An added O atom (bonded to 3 W at 2.03 to 2.08 Å; 1.3 Å outside the electrode's outer plane) at interstitial O (1.3 Å outside the electrode's outer plane) in a stack of W(110)/a-HfO₂/W(110) MIM structure with 6.2 added oxygen atoms per nm² was studied in LAK ΔSCF on r2SCAN geometries (remark: atoms' shifts narrowly missed their lab check; one small model of the interface; the stack has a lower, rebuilt form; includes a wider rearrangement of the stack; the oxide's binding energies are probably too high), where its O 1s BE (vs. EF, calibrated to one measured line) equals 530.52 eV. A Ga atom (bonded to 4 O; 3.34 Å from the defect) at an O vacancy with one H 2.6 Å away (charge -1; as H on metal; the missing O was bonded to 3 Ga; the metals nearest to the vacant site are Ga at 1.4 Å, Ga at 1.6 Å, Ga at 2.2 Å, Ga at 3.4 Å and Zn at 3.4 Å) in amorphous gallium-zinc oxide (2:1 Ga:Zn) was studied in r2SCAN (remark: such values missed their lab check; a learned potential made the glass; metals trap two of the electrons), where its nuclear quadrupole coupling constant C_Q of ⁷¹Ga equals -24.0 MHz and its EFG asymmetry parameter η equals 0.81. Within PBEsol on HSE06 geometries, a pair made of tin substituting for silicon and zirconium substituting for silicon (Sn_{Si}–Zr_{Si}) in quartz (SiO₂) (P3₂21, #154) (charge +1, spin 1/2, about C1 symmetry, nucleus: Si with 4 O at 1.59 to 1.63 Å, 3.71 Å from the atom with the most spin) (remark: the isotropic part lacks core polarization) is found to have an isotropic ²⁹Si hyperfine parameter A_iso of 3.87 MHz and an axial component b of the ²⁹Si hyperfine tensor (A∥ = a + 2b) of -0.43 MHz. H at the Σ9 (221)[1-10] symmetric tilt grain boundary in fcc Ir (solute coverage 1.13 atoms/nm²) was studied in r2SCAN (remark: this method missed its lab check), where its E_seg at the most stable site (reference: most stable site in bulk Ir, negative = bound) equals -0.88 eV. Within HSE06, a carbon interstitial defect (Cᵢ) in ordered ZnSe₀.₂₅S₀.₇₅ (P-43m, #215) (alloy with ordered site occupancies) is found to have a d_min(C–S), q = +3 of 1.74 angstrom, a d_min(C–S), q = +2 of 1.51 angstrom, a d_min(C–S), q = +1 of 1.59 angstrom, a d_min(C–S), q = 0 of 1.65 angstrom and a d_min(C–S), q = -1 of 1.73 angstrom. Within PBEsol on r2SCAN geometries, chromium diffusion via vacancies in TiSi (Pnma, #62) (substituting for Ti, with an Ti vacancy partner, cell setting b < c < a) is found to have a μ(Cr) at the transition state of 0.99 Bohr magnetons. Si diffusion along the Σ19 (116)[1-10] symmetric tilt grain boundary in bcc W was studied in RPBE (remark: the same calculation in r2SCAN missed its lab check), where its E(substitutional Si) − E(most stable Si state there) equals 0.00 eV, its relative stability of the Si_W–V_W pair (energy above the most stable Si state there) equals 0.88 eV and its ΔE_int for Si (interstitial or interstitialcy, relative to the most stable Si state there) equals 0.30 eV. Within r2SCAN+rVV10, a free-standing TiO₂(110) thin film (rutile, P42/mnm, 6 cation layers) (2×1 cell, bare, 1 Zn and 1 V_O per 38 Å² cell with Zn substituted for Ti, dopants in the middle layers) (remark: not checked against measurements) is found to have a mean effective coordination number (ECoN) of Zn of 4.8, an avg. bond length (Zn) of 1.975 angstrom, an average Bader effective charge of Zn of 1.38 e, a minimum Zn–oxygen vacancy separation of 2.03 angstrom and an average change in host bond vectors far from the dopant sites of 0.02 angstrom. Within r2SCAN, an In atom (bonded to 6 O; 3.91 Å from the defect) at an O vacancy holding one H (charge -1; as H on metal; the missing O was bonded to 1 In and 3 Zn; nearest metals Zn at 1.9 Å, Zn at 2.1 Å, In at 2.3 Å, Zn at 2.4 Å and Zn at 2.8 Å) in amorphous indium-zinc oxide (1:2 In:Zn) (remark: such values missed their lab check, which had only other elements; a learned potential made the glass; it may ionize in a larger cell; metals trap two of the electrons, and in HSE06 such forms are almost never as stable as charge +1) is found to have a QCC C_Q for In-115 of -206 MHz and an EFG asymmetry parameter η of 0.73. Within r2SCAN+rVV10//rev-vdW-DF2, the reaction SiCl2N(CH3)2* → N(CH3)2* + SiCl2* on Si-terminated HfSi(210) (axes b < c < a) (remark: not checked against measurements) is found to have a reaction energy E_rxn, non-interacting separate adsorbates of 0.52 eV. platinum interfacial diffusion at the coincidence-lattice interface of Rh(111) against Al-terminated Al₂O₃(0001) in its α phase (commensurate 3:1 interface supercell, rotated 30°, Al₂O₃ strained -2.2%/-2.2%) was studied in RPBE (remark: the same calculation in r2SCAN missed its lab check; an idealized interface; the cell's two interfaces act on each other across the thin layer), where its E(substitutional Pt) − E(most stable Pt state there) equals 0.00 eV and its relative stability of the Pt_Rh–V_Rh pair (energy above the most stable Pt state there) equals 0.85 eV. An ordered monolayer of the carboxylic acid C7H6O2 (R-COOH → RCOO* + ½ H2, R = phenyl) on bare Ti(0001) substrate (grafting density 3.37 molecules/nm², 1 per simulation cell) was studied in r2SCAN+rVV10 on rev-vdW-DF2 geometries (remark: not checked against measurements; r2SCAN+rVV10's magnetism here may be an artefact; a carboxylate has bent over, and binds through its carbon too; without spin, though the layer may be magnetic), where its grafting energy per molecule from the vapour onto the ungrafted surface (favourable when negative) equals -5.75 eV. POF3 adsorbed on Pt(111) was studied in rev-vdW-DF2, where its change in zero-point vibrational energy (ZPVE) upon adsorption equals 0.02 eV, its net atoms-in-molecules (AIM) charge of the adsorbate equals -0.01 e, its ΔΦ (after minus before adsorption) at one adsorbate per 1.29 nm² equals -0.50 eV and its highest unscaled harmonic adsorbate frequency ω_max equals 1313 cm-1. Within r2SCAN, Be (P6₃/mmc, #194) (tensile axis ∥ [2-1-10], all other σij = 0) is found to have a min. Be-Be distance at max. stress (neighbors defined at zero strain) of 2.23 angstrom and a length of the longest original Be–Be bond at the stress maximum of 2.57 angstrom. the GaN(10-10) surface carrying 12.2 adsorbed hydrogen atoms per nm², with no adsorbates beforehand (surface unit cell of 0.99 nm²) was studied in rev-vdW-DF2//r2SCAN+rVV10, where its vacuum level shift relative to the unmodified surface, referenced to the electrostatic potential deep in the slab equals -0.19 eV. Within RPBE on r2SCAN geometries, Ge-for-Ir substitution in amorphous Ir₄₅Ta₅₅ (mean of the per-site values) (remark: not checked against measurements; a learned potential made the glass; only 2 sites gave a value; sites were chosen for an easy hop of the host's atom) is found to have a dopant–vacancy pair binding energy, adjacent Ir vacancy, positive if attractive of 0.13 eV and a migration barrier into a neighboring Ir vacancy of 0.55 eV. Within HSE06, mercury substituting for silicon (Hg_{Si}) in 4H-SiC (4H polytype, charge +1, spin 3/2, on the hexagonal site of Si, about C3v symmetry, nucleus: Si with 4 C at 1.88 to 1.89 Å, 3.36 Å from the atom with the most spin, mean of 3 alike) is found to have a net spin within the atom's Voronoi cell of -0.001 electrons, a net p-electron spin within the atom's projector augmented-wave sphere of -0.001 electrons and a Nd↑ − Nd↓ in the atom's PAW sphere of 0.001 electrons. the reaction Ru(cymene)(chd)* → Ru(cyclo[CH2CHCHCHCHCH])(cymene)* + H* on Ru(10-15) precovered with 5.9 O per nm² (1.69 nm² cell, chd: 1,3-cyclohexadiene, cymene: p-cymene) was studied in RPBE//rev-vdW-DF2 (remark: the layer rearranges into a higher form than its reference, and a lower one may exist; an adsorbate's ring lies on the surface, and has nearly left its metal; an adsorbed state may be short-lived; it may split as it lands; the barrier may be far too high, as the path may not begin at the reactant's lowest pose; the search may have missed a lower arrangement of the layer; the reactant is unbound in this method, so this means little), where its activation barrier relative to the adsorbed reactant equals 0.47 eV. A Si atom (in C2H6ClSi; bonded to 2 C and Cl, and to O of the surface) of reacted SiMe2Cl2 (split into C2H6ClSi (on Hf and O) and Cl (on Hf)) on hydroxylated m-HfO₂(-111) slab with 2.3 singly coordinated and 2.3 bridge-bonded OH groups per nm² of surface (coverage 0.76 × 10¹⁴ cm⁻²) was studied in r2SCAN on r2SCAN+rVV10 geometries (remark: other products may be lower), where its initial-state Bader charge of Si (no core hole) equals 2.91 e, its Bader charge of Si with the core hole (hole charge included) equals 2.30 e and its adsorbate's uptake of Bader electrons in response to core ionisation (overstates the charge transfer) equals 0.30. thermal ALD of Al3Ta on Al-terminated Al3Ta(110) from TaCp(CO)4, then Al(CH3CH(CH2)CH3)3 (doses: 10 Pa for 2 s then 100 Pa for 10 s, with 5 s purges) was studied in a mean-field microkinetic model on optB88-vdW//rev-vdW-DF2 (worse than guessing on published processes) (remark: this model missed its lab check; the model has no sink for the precursor's carbon, so any that stays limits growth; saturation is unsure, as dense layers rebuild the surface; the cycles deposit an excess of the co-reactant's metal, with solid C favoured; the co-reactant alone keeps depositing its own metal; not yet steady), where its net Al growth per cycle at 200 °C equals 48 atoms/nm². Within r2SCAN, N on O's site with added H near the interface of amorphous Al2O3 on β-Ga2O3(-201) (β-Ga₂O₃, 3.3 Å from interface 1) (remark: one site in one model; not checked against measurements) is found to have a passivation reaction energy (negative if exothermic) exchanging atoms with H2 molecules (Fermi level at mid-gap of β-Ga2O3) of -2.15 eV. Within r2SCAN, nickel diffusing interstitially in RhSi (Pnma, #62) (cell setting with b < a < c) is found to have a Bader charge on Ni in the most stable configuration of -0.96 e, a magnetic moment of Ni in the lowest-energy state of 0 Bohr magnetons, a ΔV_rel (ground state) of 11.9 Å³, a nearest nickel-silicon separation in the lowest-energy state of 2.10 angstrom and a nearest nickel-rhodium separation in the lowest-energy state of 2.49 angstrom. Within rev-vdW-DF2, the reaction Al(N(CH₃)₂)3* → Al(N(CH₃)₂)2* + N(CH₃)₂* on Al/Ni-terminated NiAl(110) precovered with 8.5 CO per nm² (1.64 nm² surface supercell) (remark: this method missed its lab check on clean surfaces' barriers; the surface itself rearranges) is found to have an activation barrier relative to the adsorbed reactant of 0.89 eV. An O atom (bonded to 3 Ga; 3.90 Å from the defect) at an O vacancy holding one H (charge -1; as H on metal; the missing O was bonded to 3 Ga; nearest metals Ga at 1.6 Å, Ga at 1.9 Å, Ga at 2.1 Å, Ga at 3.2 Å and Ga at 3.4 Å) in non-crystalline Ga₂O₃ was studied in HSE06 on r2SCAN geometries (remark: such values missed their lab check; a learned potential made the glass; metals trap two of the electrons), where its ¹⁷O NMR quadrupolar coupling parameter C_Q equals 6.53 MHz.